Simulation summary

- interstitial Li in amorphous Al₃O₃N, net charge +1, mean of the cells: RPA on r²SCAN's orbitals (remark: not checked against measurements; a learned potential made the glass; from 1 of 2 cells) change from r2SCAN in the barrier to migrate 10 Å from its lowest site -0.01 eV
- one additional K atom in an amorphous SiOₓ network with x = 1.5, net charge +1, mean of the cells: RPA on r²SCAN's orbitals (remark: not checked against measurements; the glass is a bond-switching model; from 1 of 2 cells) change from r2SCAN in the barrier to migrate 10 Å from its lowest site -0.03 eV
- interstitial K in amorphous CaMgSi₂O₆, net charge +1, mean of the cells: RPA on r²SCAN's orbitals (remark: not checked against measurements; a learned potential made the glass; from 1 of 2 cells) change from r2SCAN in the barrier to migrate 10 Å from its lowest site 0.08 eV